Simulation summary

Sc2Rh6P [Fm-3m], F interstitial defect (F_i)
functional: r2SCAN meta-GGA
binding energy E_b of one inserted F atom: 0.98 eV
lattice volume expansion due to a single fluorine interstitial: 9.6 Å3
change in total magnetic moment of the cell on adding one F atom: 0.00 μB

Ca3Al2O6 [I4/mmm]
functional: r²SCAN+U, scaled to measurement
Mn²⁺ emission energy (r2SCAN+U): 1.63 eV

Ca3YTe4 [R-3m], (01-15) surface
functional: r²SCAN+rVV10
surface energy γ: 0.66 J/m^2

CuMgVO4 [Cmcm]
functional: DD-r²SCANH with spin-orbit coupling
calculated energy gap: 2.92 eV

Mn5Fe [Cmmm]
functional: r2SCAN meta-GGA
maximum on-site magnetic moment: 3.53 μB
saturation magnetic polarisation J_s: 0.00 T
absolute spin polarisation at the Fermi level: 0.00 %
energy advantage of parallel spin alignment over the best alternative arrangement: -181 meV per magnetic atom

CsGaP [P21/c]
functional: r²SCAN+rVV10
shear modulus: 14 GPa
modulus of elasticity: 35 GPa

(210)-oriented NbRhSi surface [Pnma]
functional: r2SCAN meta-GGA
surface energy γ: 2.42 J/m^2

Sc11Ge10 [I4/mmm]
functional: r²SCAN+rVV10
E_f: -0.92 eV/atom

Mg2Sn2AsP3 [C2]
functional: HSE06 hybrid DFT
calculated minimum direct energy gap: 1.92 eV

Zr2O [P-31m], (10-10) surface
functional: r2SCAN meta-GGA
surface energy γ: 1.94 J/m^2

monoclinic molybdenum dioxide
functional: r2SCAN meta-GGA
E_f: -2.11 eV/atom
expt.: formation enthalpy -142.8 kcal/mol

In31TaS32 [Cm]
functional: r2SCAN meta-GGA
calculated density: 5.11 g/cm^3
energy above the lowest-energy combination of other phases: 61 meV atom⁻¹
E_coh: 3.43 eV/atom

InS2 [C2/m]
functional: HSE06 hybrid DFT
calculated minimum direct energy gap: 1.96 eV

La5Pb4 [Pnma]
functional: r2SCAN meta-GGA
remark: the magnetic order is undecided
maximum on-site magnetic moment: 0.12 μB
saturation magnetic polarisation J_s: 0.03 T
absolute spin polarisation at the Fermi level: 43 %

AgGaTeSe [Cc]
functional: r²SCAN+rVV10
calculated minimum direct energy gap: 0.78 eV

Tl2O [R-3m]
functional: optB86b-vdW
magnetic moment per atom: 0.00 μB/atom

Ti2SnO6 [P42/mnm]
functional: r2SCAN meta-GGA
calculated density: 5.22 g/cm^3
energy above the lowest-energy combination of other phases: 39 meV atom⁻¹
E_coh: 6.10 eV/atom

Y4Ni3Zn [Pm], (100) surface, no spin
functional: r2SCAN meta-GGA
surface energy γ: 1.17 J/m^2

TiO(SO4) (titanyl sulfate) [C2/c]
functional: an optimally tuned hybrid (PBE-based)
excess of the minimum direct energy gap over E_g as predicted by the optimally tuned hybrid: 0.00 eV
tuned short-range exact-exchange mixing parameter: 20.0 %
spread of the Wannier function used for tuning: 1.21 Å²

AgGaTe2 (silver gallium telluride) [P-4m2], (112) slab
functional: r²SCAN+rVV10
surface energy γ: 0.36 J/m^2

UV2Al20 [Fd-3m]
functional: r2SCAN meta-GGA
atomic volume: 16.1 Å3/atom

ReSi (rhenium monosilicide) [P213]
functional: r2SCAN meta-GGA
E_f: -0.29 eV/atom
expt.: formation enthalpy -10.2 kcal/mol, or -0.221 eV/atom (cubic)

AgAsO3 [C2/c]
functional: r2SCAN meta-GGA
calculated density: 5.36 g/cm^3
energy above the lowest-energy combination of other phases: 39 meV atom⁻¹
E_coh: 3.80 eV/atom

W2C [Pbcn], dilute Al solute
functional: r2SCAN meta-GGA
solution enthalpy ΔH_sol of aluminum: 0.29 eV
enthalpy of dissolution per Al atom at saturation: 0.62 eV
change in crystal volume on incorporating a single aluminum impurity: -1.3 Å3